{"compound": "BN", "space_group": "F-43m", "system": "C on N's site", "method": "the study of a defect (r2SCAN, against HSE06's band edges, with one trapped carrier's self-interaction removed)", "defect formation energy at mid-gap under the most favorable growth conditions [eV]": 0.73}